compound  method  remark  result
AlTc gate electrode on Al₂O₃  DFT (r2SCAN)  a learned potential made the glass; this method failed a lab check: effective work function on HfO₂  effective work function 3.96 eV
Fm-3m LaSe(100) on Fd-3m Y2Ti2O7(100)  r2SCAN+rVV10  -  shortest distance across 2.16 Å; interface dipole -2.58 eV
ScPt₃(111)/Au(111) stack  r2SCAN+rVV10  -  work of separation 3.31 J/m²; shortest distance across 2.83 Å; contact potential -0.366 eV
GaP(100)/CaHCl(001) stack  r2SCAN+rVV10  -  work of separation 0.453 J/m²; shortest distance across 2.83 Å; interface dipole 0.329 eV
cubic SrZrO₃(110)/TiO₂(110) (P4₂/mnm) stack, lattice match 2  r2SCAN+rVV10  -  work of separation 1.33 J/m²; shortest distance across 1.81 Å; interface dipole -1.70 eV
GaSb(111)B/hexagonal CdS(0001)A stack  r2SCAN+rVV10  -  work of separation 1.67 J/m²; shortest distance across 2.48 Å; interface dipole 0.322 eV
Mo₀.₂₅W₀.₇₅Te₂/MoSTe bilayer  r2SCAN+rVV10  -  binding energy 17.5 meV/Å²; spacing 3.94 Å; interface dipole 0.0342 eV
Nb₂O₅(111)/BaNiF₆(101̄0) junction  r2SCAN+rVV10 with HSE06 band edges  -  valence offset (film less substrate) 2.49 eV; conduction offset (film less substrate) 2.61 eV
CaF₂(111)/GaAs(111)B stack, lattice match 2  r2SCAN+rVV10  -  work of separation 0.545 J/m²; shortest distance across 1.88 Å; interface dipole -0.562 eV
Li₃TaO₄(001)/rhombohedral GeTe(112̄0) junction  r2SCAN+rVV10 with HSE06 band edges  -  valence offset (film less substrate) -3.95 eV; conduction offset (film less substrate) 1.50 eV
K₂Pt(110)/CuInS₂(110) junction  r2SCAN+rVV10 with HSE06 band edges  -  valence offset (film less substrate) -0.0750 eV; conduction offset (film less substrate) 0.562 eV
SrF₂(110)/ZnCr₂O₄(110) stack  r2SCAN+rVV10  -  work of separation 1.04 J/m²; shortest distance across 2.03 Å; interface dipole -2.17 eV
PdTe₂ contact to 1L-α-In₂Se₃ (tetrahedral In down)  r2SCAN+rVV10  -  unrelaxed work of separation 0.292 J/m²; spacing 3.10 Å; work function of the contact 4.78 eV; change of vacuum level on adding the sheet 1.22 eV
LaB₆(111)/LaMg₃(110) stack  r2SCAN+rVV10  -  work of separation 1.59 J/m²; shortest distance across 2.37 Å; contact potential 0.130 eV
TiSi(001) deposited on Bi₂O₃(111̄)  r2SCAN+rVV10 with HSE06 band edges  this method failed a lab check: a barrier's change between two metals on one substrate  electron barrier 1.07 eV; hole barrier 1.99 eV
GaN–AlGaN (68.75% Al) heterointerface on a (101̄0) GaN substrate  HSE06 + spin-orbit coupling  -  electron barrier from the first layer into the second 0.693 eV; theoretical first layer's gap 3.22 eV; theoretical second layer's gap 4.28 eV